First-principles data

With PBEsol, we obtain for Mn_5 supported on non-terminated Si(100) with a p(2×2) buckled-dimer structure (lowest-energy geometry found, no chemical reaction with the support) (remark: the same calculation in r2SCAN+rVV10 missed its lab check; an atom lies within the surface; includes a change of depth between the clusters; the flat form isn't level) a fragmentation energy into adsorbed clusters of 3 and 2 atoms of 0.73 eV.